Relaxed structures from a DFT study of the etch step *GeF3 + HF(g) → *GeF3-F + H (on 1 O) (HF splitting its H-F bond; once the site has reacted with 3 HF) on bare rutile GeO2(110)

They can include metastable forms, forms that only their symmetry keeps from distorting, and reference structures, such as a clean host or a free molecule. Many lattices were held, and may come from another functional. Learned potentials proposed many of the starting structures, and made any amorphous part.

A slab (1 F, 48 Ge, 1 H and 96 O atoms), relaxed in r2SCAN+rVV10 with the first 72 atoms held:
146
Lattice="10.6193 0 0 3.3333 10.0826 0 0 0 25" pbc="T T F"
O 6.471 0.84 6
O 8.796 2.521 6
O 11.121 4.201 6
O 2.828 5.881 6
O 5.153 7.562 6
O 7.478 9.242 6
Ge 5.308 0 7.066
Ge 7.633 1.681 7.066
Ge 9.959 3.361 7.066
Ge 12.284 5.041 7.066
Ge 3.99 6.722 7.066
Ge 6.316 8.402 7.066
O 8.778 0.096 7.162
O 4.163 1.584 7.163
O 11.103 1.776 7.162
O 6.489 3.264 7.163
O 2.809 3.457 7.162
O 8.814 4.944 7.163
O 5.135 5.137 7.162
O 11.139 6.625 7.163
O 7.46 6.818 7.162
O 2.846 8.305 7.163
O 9.786 8.498 7.162
O 5.171 9.986 7.163
Ge 10.618 0 7.459
Ge 2.324 1.68 7.459
Ge 4.649 3.361 7.459
Ge 6.975 5.041 7.459
Ge 9.3 6.722 7.459
Ge 11.626 8.402 7.459
O 6.47 0.84 8.44
O 8.796 2.52 8.44
O 11.121 4.2 8.44
O 2.827 5.881 8.44
O 5.153 7.561 8.44
O 7.478 9.242 8.44
O 10.617 0 9.256
O 2.323 1.68 9.256
O 4.649 3.361 9.256
O 6.974 5.041 9.256
O 9.299 6.722 9.256
O 11.625 8.402 9.256
Ge 6.47 0.84 10.282
Ge 8.795 2.52 10.282
Ge 11.121 4.2 10.282
Ge 2.827 5.881 10.282
Ge 5.152 7.561 10.282
Ge 7.478 9.242 10.282
O 8.347 0.692 10.391
O 4.593 0.988 10.39
O 10.672 2.372 10.391
O 6.918 2.668 10.39
O 2.378 4.053 10.391
O 9.244 4.349 10.39
O 4.704 5.733 10.391
O 11.569 6.029 10.39
O 7.029 7.413 10.391
O 3.275 7.71 10.39
O 9.355 9.094 10.391
O 5.601 9.39 10.39
Ge 1.161 0.84 10.512
Ge 3.486 2.52 10.512
Ge 5.811 4.201 10.512
Ge 8.137 5.881 10.512
Ge 10.462 7.562 10.512
Ge 12.788 9.242 10.512
O 10.617 -0.001 11.677
O 2.323 1.68 11.677
O 4.649 3.36 11.677
O 6.974 5.041 11.677
O 9.3 6.721 11.677
O 11.625 8.402 11.677
O 2.826 5.883 12.246
O 5.149 7.566 12.25
O 7.476 9.243 12.246
O 6.48 0.865 12.255
O 8.79 2.529 12.273
O 11.095 4.198 12.255
Ge 5.314 0.008 13.397
Ge 12.274 5.036 13.397
Ge 3.983 6.727 13.415
Ge 6.311 8.41 13.415
O 8.743 0.143 13.542
O 4.195 1.534 13.535
Ge 7.654 1.694 13.474
O 11.069 1.823 13.542
Ge 9.938 3.346 13.475
O 2.768 3.509 13.512
O 5.098 5.197 13.534
O 11.176 6.579 13.536
O 7.415 6.871 13.534
O 2.881 8.254 13.544
O 9.749 8.554 13.512
O 5.207 9.935 13.544
Ge 2.319 1.683 13.648
O 6.519 3.229 13.568
Ge 4.639 3.363 13.614
O 8.837 4.905 13.568
Ge 6.97 5.048 13.633
Ge 9.3 6.732 13.614
Ge 11.623 8.406 13.649
Ge 10.613 0.005 13.655
O 6.455 0.819 14.66
O 8.801 2.514 14.749
O 11.146 4.208 14.66
O 2.833 5.877 14.671
O 5.153 7.561 14.675
O 7.48 9.235 14.671
O 2.321 1.687 15.497
O 4.588 3.387 15.455
O 6.939 5.089 15.524
O 9.294 6.788 15.456
O 11.619 8.406 15.498
O 3.333 10.08 15.501
Ge 6.452 0.849 16.452
Ge 11.119 4.222 16.452
Ge 2.831 5.888 16.468
Ge 5.146 7.572 16.469
Ge 7.472 9.242 16.468
O 6.876 2.637 16.622
O 9.287 4.38 16.621
O 8.259 0.733 16.748
Ge 8.78 2.543 16.723
O 10.661 2.469 16.749
Ge 5.752 4.151 16.739
Ge 8.203 5.922 16.739
O 4.612 0.942 16.754
O 2.343 4.121 16.784
O 4.693 5.781 16.787
O 11.608 5.997 16.754
O 6.988 7.439 16.786
O 3.317 7.654 16.782
O 9.302 9.15 16.784
O 5.641 9.334 16.782
Ge 1.134 0.875 16.87
Ge 3.457 2.514 16.875
Ge 10.479 7.588 16.876
Ge 12.764 9.278 16.87
O 10.597 0.029 17.938
O 4.651 3.369 17.912
O 7.003 5.001 17.947
O 9.292 6.722 17.913
O 2.316 1.673 17.954
O 11.635 8.406 17.955
F 8.631 2.75 18.479
H 7.469 4.357 18.519

A slab (2 F, 48 Ge, 2 H and 96 O atoms), relaxed in r2SCAN+rVV10 with the first 72 atoms held:
148
Lattice="10.6193 0 0 3.3333 10.0826 0 0 0 25" pbc="T T F"
O 6.471 0.84 6
O 8.796 2.521 6
O 11.121 4.201 6
O 2.828 5.881 6
O 5.153 7.562 6
O 7.478 9.242 6
Ge 5.308 0 7.066
Ge 7.633 1.681 7.066
Ge 9.959 3.361 7.066
Ge 12.284 5.041 7.066
Ge 3.99 6.722 7.066
Ge 6.316 8.402 7.066
O 8.778 0.096 7.162
O 4.163 1.584 7.163
O 11.103 1.776 7.162
O 6.489 3.264 7.163
O 2.809 3.457 7.162
O 8.814 4.944 7.163
O 5.135 5.137 7.162
O 11.139 6.625 7.163
O 7.46 6.818 7.162
O 2.846 8.305 7.163
O 9.786 8.498 7.162
O 5.171 9.986 7.163
Ge 10.618 0 7.459
Ge 2.324 1.68 7.459
Ge 4.649 3.361 7.459
Ge 6.975 5.041 7.459
Ge 9.3 6.722 7.459
Ge 11.626 8.402 7.459
O 6.47 0.84 8.44
O 8.796 2.52 8.44
O 11.121 4.2 8.44
O 2.827 5.881 8.44
O 5.153 7.561 8.44
O 7.478 9.242 8.44
O 10.617 0 9.256
O 2.323 1.68 9.256
O 4.649 3.361 9.256
O 6.974 5.041 9.256
O 9.299 6.722 9.256
O 11.625 8.402 9.256
Ge 6.47 0.84 10.282
Ge 8.795 2.52 10.282
Ge 11.121 4.2 10.282
Ge 2.827 5.881 10.282
Ge 5.152 7.561 10.282
Ge 7.478 9.242 10.282
O 8.347 0.692 10.391
O 4.593 0.988 10.39
O 10.672 2.372 10.391
O 6.918 2.668 10.39
O 2.378 4.053 10.391
O 9.244 4.349 10.39
O 4.704 5.733 10.391
O 11.569 6.029 10.39
O 7.029 7.413 10.391
O 3.275 7.71 10.39
O 9.355 9.094 10.391
O 5.601 9.39 10.39
Ge 1.161 0.84 10.512
Ge 3.486 2.52 10.512
Ge 5.811 4.201 10.512
Ge 8.137 5.881 10.512
Ge 10.462 7.562 10.512
Ge 12.788 9.242 10.512
O 10.617 -0.001 11.677
O 2.323 1.68 11.677
O 4.649 3.36 11.677
O 6.974 5.041 11.677
O 9.3 6.721 11.677
O 11.625 8.402 11.677
O 8.786 2.524 12.209
O 6.491 0.872 12.281
O 11.097 4.193 12.261
O 2.815 5.881 12.257
O 5.146 7.567 12.251
O 7.484 9.255 12.258
Ge 5.331 0.023 13.426
Ge 9.918 3.328 13.443
Ge 12.264 5.027 13.42
Ge 3.982 6.72 13.417
Ge 6.318 8.411 13.414
Ge 7.677 1.725 13.496
O 11.076 1.801 13.532
O 2.772 3.505 13.523
O 5.089 5.199 13.543
O 11.168 6.573 13.548
O 7.405 6.878 13.541
O 9.752 8.56 13.509
Ge 10.613 0.001 13.639
O 8.757 0.137 13.555
O 4.195 1.535 13.554
Ge 2.319 1.681 13.622
O 6.503 3.241 13.567
Ge 4.64 3.364 13.635
O 8.834 4.931 13.564
Ge 6.966 5.047 13.638
Ge 9.292 6.741 13.614
O 2.884 8.251 13.553
Ge 11.621 8.406 13.616
O 5.208 9.927 13.557
O 6.489 0.836 14.707
O 8.806 2.566 14.663
O 11.147 4.15 14.672
O 2.822 5.877 14.688
O 5.147 7.561 14.676
O 7.482 9.238 14.686
O 2.298 1.699 15.483
O 4.595 3.368 15.49
O 6.916 5.077 15.538
O 9.261 6.837 15.461
O 11.601 8.391 15.47
O 3.345 10.049 15.532
H 8.853 3.661 15.904
Ge 6.48 0.933 16.508
Ge 11.081 4.15 16.465
O 9.248 4.388 16.49
Ge 2.811 5.846 16.486
Ge 5.145 7.543 16.461
Ge 7.485 9.26 16.483
O 4.59 0.946 16.75
Ge 8.159 5.926 16.721
Ge 1.202 0.876 16.777
O 2.316 4.079 16.783
Ge 5.779 4.068 16.809
O 4.67 5.777 16.802
O 11.575 5.947 16.751
O 6.978 7.458 16.797
O 3.309 7.666 16.793
O 9.315 9.177 16.829
Ge 12.729 9.172 16.757
O 5.605 9.324 16.796
O 8.301 0.685 16.856
Ge 3.466 2.514 16.916
O 6.856 2.605 16.896
Ge 10.436 7.562 16.886
O 10.662 2.427 16.966
O 10.496 0.172 17.949
O 9.273 6.662 17.912
O 11.663 8.323 17.93
O 2.337 1.606 17.957
O 4.57 3.427 17.975
O 6.995 5.029 17.966
Ge 9.288 1.598 18.116
H 7.506 4.407 18.519
F 9.039 3.192 18.785
F 8.543 0.907 19.514

A slab (2 F, 48 Ge, 2 H and 96 O atoms), relaxed in r2SCAN+rVV10 with the first 72 atoms held:
148
Lattice="10.6193 0 0 3.3333 10.0826 0 0 0 25" pbc="T T F"
O 6.471 0.84 6
O 8.796 2.521 6
O 11.121 4.201 6
O 2.828 5.881 6
O 5.153 7.562 6
O 7.478 9.242 6
Ge 5.308 0 7.066
Ge 7.633 1.681 7.066
Ge 9.959 3.361 7.066
Ge 12.284 5.041 7.066
Ge 3.99 6.722 7.066
Ge 6.316 8.402 7.066
O 8.778 0.096 7.162
O 4.163 1.584 7.163
O 11.103 1.776 7.162
O 6.489 3.264 7.163
O 2.809 3.457 7.162
O 8.814 4.944 7.163
O 5.135 5.137 7.162
O 11.139 6.625 7.163
O 7.46 6.818 7.162
O 2.846 8.305 7.163
O 9.786 8.498 7.162
O 5.171 9.986 7.163
Ge 10.618 0 7.459
Ge 2.324 1.68 7.459
Ge 4.649 3.361 7.459
Ge 6.975 5.041 7.459
Ge 9.3 6.722 7.459
Ge 11.626 8.402 7.459
O 6.47 0.84 8.44
O 8.796 2.52 8.44
O 11.121 4.2 8.44
O 2.827 5.881 8.44
O 5.153 7.561 8.44
O 7.478 9.242 8.44
O 10.617 0 9.256
O 2.323 1.68 9.256
O 4.649 3.361 9.256
O 6.974 5.041 9.256
O 9.299 6.722 9.256
O 11.625 8.402 9.256
Ge 6.47 0.84 10.282
Ge 8.795 2.52 10.282
Ge 11.121 4.2 10.282
Ge 2.827 5.881 10.282
Ge 5.152 7.561 10.282
Ge 7.478 9.242 10.282
O 8.347 0.692 10.391
O 4.593 0.988 10.39
O 10.672 2.372 10.391
O 6.918 2.668 10.39
O 2.378 4.053 10.391
O 9.244 4.349 10.39
O 4.704 5.733 10.391
O 11.569 6.029 10.39
O 7.029 7.413 10.391
O 3.275 7.71 10.39
O 9.355 9.094 10.391
O 5.601 9.39 10.39
Ge 1.161 0.84 10.512
Ge 3.486 2.52 10.512
Ge 5.811 4.201 10.512
Ge 8.137 5.881 10.512
Ge 10.462 7.562 10.512
Ge 12.788 9.242 10.512
O 10.617 -0.001 11.677
O 2.323 1.68 11.677
O 4.649 3.36 11.677
O 6.974 5.041 11.677
O 9.3 6.721 11.677
O 11.625 8.402 11.677
O 8.795 2.521 12.198
O 5.152 7.562 12.248
O 6.496 0.858 12.275
O 11.095 4.183 12.275
O 2.818 5.876 12.254
O 7.486 9.248 12.254
Ge 5.333 0.015 13.417
Ge 12.258 5.026 13.417
Ge 3.983 6.718 13.412
Ge 6.321 8.406 13.412
O 8.757 0.123 13.543
O 4.203 1.535 13.538
Ge 7.686 1.722 13.474
Ge 9.905 3.318 13.474
O 2.768 3.506 13.537
O 8.833 4.917 13.544
O 11.175 6.579 13.547
O 9.75 8.544 13.546
Ge 10.611 0.003 13.643
Ge 2.326 1.677 13.619
O 11.086 1.802 13.551
O 6.505 3.238 13.552
Ge 4.645 3.364 13.619
Ge 6.98 5.037 13.644
O 5.098 5.2 13.559
Ge 9.299 6.719 13.625
O 7.416 6.874 13.56
O 2.888 8.249 13.56
Ge 11.625 8.404 13.626
O 5.207 9.924 13.56
O 6.495 0.835 14.692
O 8.796 2.52 14.651
O 11.097 4.206 14.692
O 2.816 5.873 14.674
O 5.152 7.562 14.667
O 7.49 9.249 14.674
O 2.34 1.687 15.476
O 4.631 3.355 15.476
O 6.978 5.062 15.546
O 9.317 6.7 15.495
O 11.606 8.424 15.495
O 3.327 10.061 15.546
Ge 6.513 0.889 16.478
Ge 11.078 4.152 16.477
Ge 2.806 5.866 16.467
Ge 5.152 7.562 16.451
Ge 7.499 9.258 16.467
O 4.667 5.779 16.749
O 5.638 9.345 16.749
Ge 1.194 0.891 16.762
O 4.643 0.95 16.778
O 10.633 2.398 16.761
O 6.958 2.643 16.762
O 2.328 4.091 16.778
Ge 5.778 4.15 16.762
Ge 8.185 5.906 16.804
O 11.589 5.966 16.772
O 6.995 7.464 16.765
O 3.309 7.659 16.765
O 9.335 9.158 16.772
Ge 12.74 9.218 16.803
Ge 3.486 2.52 16.895
Ge 10.462 7.562 16.899
O 8.3 0.748 16.993
O 9.291 4.293 16.993
Ge 8.797 2.52 17.554
O 2.324 1.645 17.936
O 4.647 3.396 17.936
O 6.885 5.148 17.961
O 9.26 6.761 17.956
O 11.665 8.364 17.956
O 3.421 9.975 17.96
H 10.314 0.542 18.614
H 7.279 4.496 18.613
F 9.705 1.844 18.979
F 7.89 3.198 18.98

A slab (3 F, 48 Ge, 3 H and 96 O atoms), relaxed in r2SCAN+rVV10 with the first 72 atoms held:
150
Lattice="10.6193 0 0 3.3333 10.0826 0 0 0 25" pbc="T T F"
O 6.471 0.84 6
O 8.796 2.521 6
O 11.121 4.201 6
O 2.828 5.881 6
O 5.153 7.562 6
O 7.478 9.242 6
Ge 5.308 0 7.066
Ge 7.633 1.681 7.066
Ge 9.959 3.361 7.066
Ge 12.284 5.041 7.066
Ge 3.99 6.722 7.066
Ge 6.316 8.402 7.066
O 8.778 0.096 7.162
O 4.163 1.584 7.163
O 11.103 1.776 7.162
O 6.489 3.264 7.163
O 2.809 3.457 7.162
O 8.814 4.944 7.163
O 5.135 5.137 7.162
O 11.139 6.625 7.163
O 7.46 6.818 7.162
O 2.846 8.305 7.163
O 9.786 8.498 7.162
O 5.171 9.986 7.163
Ge 10.618 0 7.459
Ge 2.324 1.68 7.459
Ge 4.649 3.361 7.459
Ge 6.975 5.041 7.459
Ge 9.3 6.722 7.459
Ge 11.626 8.402 7.459
O 6.47 0.84 8.44
O 8.796 2.52 8.44
O 11.121 4.2 8.44
O 2.827 5.881 8.44
O 5.153 7.561 8.44
O 7.478 9.242 8.44
O 10.617 0 9.256
O 2.323 1.68 9.256
O 4.649 3.361 9.256
O 6.974 5.041 9.256
O 9.299 6.722 9.256
O 11.625 8.402 9.256
Ge 6.47 0.84 10.282
Ge 8.795 2.52 10.282
Ge 11.121 4.2 10.282
Ge 2.827 5.881 10.282
Ge 5.152 7.561 10.282
Ge 7.478 9.242 10.282
O 8.347 0.692 10.391
O 4.593 0.988 10.39
O 10.672 2.372 10.391
O 6.918 2.668 10.39
O 2.378 4.053 10.391
O 9.244 4.349 10.39
O 4.704 5.733 10.391
O 11.569 6.029 10.39
O 7.029 7.413 10.391
O 3.275 7.71 10.39
O 9.355 9.094 10.391
O 5.601 9.39 10.39
Ge 1.161 0.84 10.512
Ge 3.486 2.52 10.512
Ge 5.811 4.201 10.512
Ge 8.137 5.881 10.512
Ge 10.462 7.562 10.512
Ge 12.788 9.242 10.512
O 10.617 -0.001 11.677
O 2.323 1.68 11.677
O 4.649 3.36 11.677
O 6.974 5.041 11.677
O 9.3 6.721 11.677
O 11.625 8.402 11.677
O 8.793 2.518 12.208
O 2.821 5.882 12.248
O 5.153 7.568 12.246
O 6.488 0.856 12.263
O 11.089 4.183 12.278
O 7.484 9.252 12.252
Ge 5.33 0.014 13.42
Ge 12.263 5.027 13.409
Ge 3.985 6.724 13.411
Ge 6.322 8.41 13.411
O 8.759 0.126 13.549
O 4.195 1.538 13.547
Ge 7.676 1.705 13.46
Ge 9.895 3.323 13.482
O 2.763 3.509 13.521
O 8.836 4.914 13.539
O 11.178 6.57 13.542
O 9.75 8.538 13.54
Ge 2.319 1.685 13.624
O 11.072 1.812 13.554
O 6.501 3.237 13.554
Ge 4.64 3.367 13.613
Ge 6.978 5.043 13.627
O 5.102 5.204 13.55
Ge 9.302 6.719 13.626
O 7.421 6.875 13.552
O 2.894 8.258 13.569
Ge 11.627 8.4 13.634
O 5.205 9.935 13.57
Ge 10.612 0.01 13.663
O 6.49 0.82 14.675
O 8.759 2.531 14.666
O 11.111 4.182 14.699
O 2.831 5.875 14.665
O 5.163 7.565 14.662
O 7.487 9.248 14.67
O 2.318 1.72 15.494
O 4.593 3.393 15.46
O 7 5.064 15.534
O 9.332 6.68 15.493
O 11.614 8.397 15.488
O 10.618 0.034 15.57
H 7.713 2.798 16.006
Ge 5.162 7.578 16.448
Ge 6.577 0.812 16.479
Ge 11.159 4.227 16.472
Ge 2.843 5.907 16.462
Ge 7.519 9.249 16.465
O 6.917 2.668 16.606
Ge 5.769 4.178 16.719
O 4.697 5.791 16.749
O 11.631 6.001 16.734
O 5.659 9.35 16.746
Ge 1.234 0.873 16.802
O 4.698 0.939 16.762
O 2.388 4.129 16.789
Ge 8.214 5.91 16.802
O 7 7.46 16.764
O 3.333 7.682 16.751
O 9.33 9.102 16.75
Ge 12.668 9.292 16.808
Ge 3.526 2.517 16.892
Ge 10.48 7.554 16.915
O 8.263 0.684 16.963
O 10.768 2.481 17.032
O 9.368 4.336 16.997
O 4.719 3.37 17.92
O 6.91 5.123 17.941
O 2.418 1.598 17.953
O 9.264 6.768 17.968
O 11.696 8.317 17.968
O 3.422 9.974 17.961
Ge 9.695 3.08 18.421
H 7.285 4.525 18.626
H 10.384 0.42 18.73
F 10.844 4.16 19.134
F 8.138 3.309 19.169
F 9.934 1.7 19.479

A slab (3 F, 48 Ge, 3 H and 96 O atoms), relaxed in r2SCAN+rVV10 with the first 72 atoms held:
150
Lattice="10.6193 0 0 3.3333 10.0826 0 0 0 27.5" pbc="T T F"
O 6.471 0.84 6
O 8.796 2.521 6
O 11.121 4.201 6
O 2.828 5.881 6
O 5.153 7.562 6
O 7.478 9.242 6
Ge 5.308 0 7.066
Ge 7.633 1.681 7.066
Ge 9.959 3.361 7.066
Ge 12.284 5.041 7.066
Ge 3.99 6.722 7.066
Ge 6.316 8.402 7.066
O 8.778 0.096 7.162
O 4.163 1.584 7.163
O 11.103 1.776 7.162
O 6.489 3.264 7.163
O 2.809 3.457 7.162
O 8.814 4.944 7.163
O 5.135 5.137 7.162
O 11.139 6.625 7.163
O 7.46 6.818 7.162
O 2.846 8.305 7.163
O 9.786 8.498 7.162
O 5.171 9.986 7.163
Ge 10.618 0 7.459
Ge 2.324 1.68 7.459
Ge 4.649 3.361 7.459
Ge 6.975 5.041 7.459
Ge 9.3 6.722 7.459
Ge 11.626 8.402 7.459
O 6.47 0.84 8.44
O 8.796 2.52 8.44
O 11.121 4.2 8.44
O 2.827 5.881 8.44
O 5.153 7.561 8.44
O 7.478 9.242 8.44
O 10.617 0 9.256
O 2.323 1.68 9.256
O 4.649 3.361 9.256
O 6.974 5.041 9.256
O 9.299 6.722 9.256
O 11.625 8.402 9.256
Ge 6.47 0.84 10.282
Ge 8.795 2.52 10.282
Ge 11.121 4.2 10.282
Ge 2.827 5.881 10.282
Ge 5.152 7.561 10.282
Ge 7.478 9.242 10.282
O 8.347 0.692 10.391
O 4.593 0.988 10.39
O 10.672 2.372 10.391
O 6.918 2.668 10.39
O 2.378 4.053 10.391
O 9.244 4.349 10.39
O 4.704 5.733 10.391
O 11.569 6.029 10.39
O 7.029 7.413 10.391
O 3.275 7.71 10.39
O 9.355 9.094 10.391
O 5.601 9.39 10.39
Ge 1.161 0.84 10.512
Ge 3.486 2.52 10.512
Ge 5.811 4.201 10.512
Ge 8.137 5.881 10.512
Ge 10.462 7.562 10.512
Ge 12.788 9.242 10.512
O 10.617 -0.001 11.677
O 2.323 1.68 11.677
O 4.649 3.36 11.677
O 6.974 5.041 11.677
O 9.3 6.721 11.677
O 11.625 8.402 11.677
O 8.794 2.518 12.207
O 2.821 5.882 12.248
O 5.153 7.568 12.245
O 6.488 0.855 12.263
O 11.09 4.183 12.278
O 7.484 9.252 12.252
Ge 5.33 0.013 13.421
Ge 12.263 5.027 13.409
Ge 3.986 6.724 13.409
Ge 6.322 8.409 13.41
O 8.76 0.125 13.548
O 4.195 1.537 13.546
Ge 7.676 1.705 13.459
Ge 9.896 3.323 13.482
O 2.763 3.508 13.52
O 8.836 4.913 13.54
O 5.102 5.204 13.549
O 11.178 6.57 13.543
O 9.751 8.538 13.541
Ge 2.32 1.684 13.625
O 11.072 1.812 13.554
O 6.501 3.237 13.553
Ge 4.64 3.366 13.61
Ge 6.979 5.042 13.627
Ge 9.303 6.719 13.628
O 7.422 6.874 13.552
O 2.894 8.258 13.568
Ge 11.627 8.4 13.636
O 5.205 9.934 13.569
Ge 10.612 0.01 13.661
O 6.491 0.819 14.675
O 8.759 2.53 14.665
O 11.112 4.182 14.699
O 2.831 5.875 14.664
O 5.164 7.564 14.66
O 7.487 9.247 14.67
O 2.319 1.72 15.493
O 4.593 3.392 15.457
O 7.001 5.063 15.532
O 9.332 6.68 15.494
O 11.614 8.397 15.489
O 10.618 0.034 15.569
H 7.713 2.797 16.002
Ge 5.162 7.577 16.445
Ge 6.578 0.812 16.479
Ge 11.161 4.227 16.472
Ge 2.844 5.907 16.461
Ge 7.52 9.248 16.465
O 6.918 2.667 16.604
Ge 5.769 4.177 16.715
O 4.698 5.791 16.744
O 11.632 6.001 16.732
O 3.334 7.682 16.749
O 5.659 9.349 16.743
Ge 1.234 0.872 16.801
O 4.698 0.938 16.761
O 2.389 4.129 16.788
Ge 8.214 5.91 16.802
O 7.001 7.459 16.763
O 9.331 9.101 16.75
Ge 12.669 9.291 16.808
Ge 3.526 2.517 16.89
Ge 10.48 7.553 16.917
O 8.264 0.684 16.965
O 10.767 2.479 17.026
O 9.368 4.335 16.994
O 4.72 3.37 17.917
O 6.909 5.122 17.939
O 2.418 1.598 17.951
O 9.264 6.766 17.97
O 11.697 8.316 17.969
O 3.423 9.973 17.961
Ge 9.695 3.078 18.415
H 7.285 4.523 18.623
H 10.385 0.42 18.728
F 10.85 4.157 19.122
F 8.14 3.309 19.166
F 9.936 1.701 19.475

A slab (4 F, 48 Ge, 4 H and 96 O atoms), relaxed in r2SCAN+rVV10 with the first 72 atoms held:
152
Lattice="10.6193 0 0 3.3333 10.0826 0 0 0 27.5" pbc="T T F"
O 6.471 0.84 6
O 8.796 2.521 6
O 11.121 4.201 6
O 2.828 5.881 6
O 5.153 7.562 6
O 7.478 9.242 6
Ge 5.308 0 7.066
Ge 7.633 1.681 7.066
Ge 9.959 3.361 7.066
Ge 12.284 5.041 7.066
Ge 3.99 6.722 7.066
Ge 6.316 8.402 7.066
O 8.778 0.096 7.162
O 4.163 1.584 7.163
O 11.103 1.776 7.162
O 6.489 3.264 7.163
O 2.809 3.457 7.162
O 8.814 4.944 7.163
O 5.135 5.137 7.162
O 11.139 6.625 7.163
O 7.46 6.818 7.162
O 2.846 8.305 7.163
O 9.786 8.498 7.162
O 5.171 9.986 7.163
Ge 10.618 0 7.459
Ge 2.324 1.68 7.459
Ge 4.649 3.361 7.459
Ge 6.975 5.041 7.459
Ge 9.3 6.722 7.459
Ge 11.626 8.402 7.459
O 6.47 0.84 8.44
O 8.796 2.52 8.44
O 11.121 4.2 8.44
O 2.827 5.881 8.44
O 5.153 7.561 8.44
O 7.478 9.242 8.44
O 10.617 0 9.256
O 2.323 1.68 9.256
O 4.649 3.361 9.256
O 6.974 5.041 9.256
O 9.299 6.722 9.256
O 11.625 8.402 9.256
Ge 6.47 0.84 10.282
Ge 8.795 2.52 10.282
Ge 11.121 4.2 10.282
Ge 2.827 5.881 10.282
Ge 5.152 7.561 10.282
Ge 7.478 9.242 10.282
O 8.347 0.692 10.391
O 4.593 0.988 10.39
O 10.672 2.372 10.391
O 6.918 2.668 10.39
O 2.378 4.053 10.391
O 9.244 4.349 10.39
O 4.704 5.733 10.391
O 11.569 6.029 10.39
O 7.029 7.413 10.391
O 3.275 7.71 10.39
O 9.355 9.094 10.391
O 5.601 9.39 10.39
Ge 1.161 0.84 10.512
Ge 3.486 2.52 10.512
Ge 5.811 4.201 10.512
Ge 8.137 5.881 10.512
Ge 10.462 7.562 10.512
Ge 12.788 9.242 10.512
O 10.617 -0.001 11.677
O 2.323 1.68 11.677
O 4.649 3.36 11.677
O 6.974 5.041 11.677
O 9.3 6.721 11.677
O 11.625 8.402 11.677
O 8.794 2.521 12.208
O 2.819 5.881 12.25
O 5.154 7.567 12.247
O 6.488 0.855 12.259
O 11.089 4.184 12.281
O 7.483 9.25 12.251
Ge 5.329 0.014 13.417
Ge 12.262 5.025 13.417
Ge 3.986 6.723 13.41
Ge 6.321 8.409 13.412
O 8.761 0.125 13.547
O 4.196 1.538 13.544
Ge 7.676 1.705 13.456
Ge 9.899 3.323 13.488
O 2.763 3.508 13.518
O 8.836 4.916 13.549
O 5.103 5.204 13.549
O 11.177 6.571 13.546
O 9.75 8.536 13.54
Ge 2.32 1.684 13.625
O 11.073 1.81 13.557
O 6.5 3.237 13.553
Ge 4.639 3.367 13.614
Ge 6.977 5.042 13.625
Ge 9.303 6.72 13.623
O 7.423 6.874 13.557
O 2.894 8.257 13.567
Ge 11.628 8.401 13.629
O 5.205 9.934 13.568
Ge 10.612 0.009 13.662
O 6.491 0.81 14.667
O 8.758 2.528 14.663
O 11.114 4.185 14.706
O 2.834 5.877 14.666
O 5.164 7.564 14.663
O 7.486 9.248 14.668
O 2.322 1.716 15.491
O 4.584 3.399 15.46
O 6.995 5.065 15.534
O 9.335 6.691 15.5
O 11.618 8.401 15.483
O 10.621 0.026 15.572
H 7.714 2.794 15.983
Ge 5.166 7.575 16.45
Ge 6.576 0.813 16.472
Ge 11.157 4.234 16.49
Ge 2.848 5.909 16.463
Ge 7.517 9.25 16.463
O 6.898 2.66 16.555
Ge 5.773 4.165 16.728
O 11.633 6.013 16.722
O 9.33 9.098 16.744
Ge 1.228 0.881 16.798
O 4.697 0.935 16.761
O 2.387 4.134 16.788
O 4.702 5.789 16.752
Ge 8.214 5.892 16.777
O 7.01 7.457 16.756
O 3.337 7.683 16.756
O 5.66 9.347 16.752
Ge 12.671 9.299 16.813
Ge 3.522 2.521 16.887
Ge 10.495 7.567 16.88
O 8.261 0.683 16.951
O 10.739 2.466 16.983
O 9.36 4.351 16.976
O 2.408 1.61 17.947
O 4.719 3.363 17.922
O 6.922 5.121 17.93
O 9.268 6.781 17.958
O 11.692 8.32 17.964
O 3.415 9.991 17.968
Ge 9.71 3.053 18.407
H 7.269 4.687 18.735
H 10.416 0.428 18.757
F 10.939 4.183 18.939
F 8.084 3.007 18.953
H 9.099 6.06 19.319
F 10.139 1.782 19.542
F 8.729 5.425 19.951
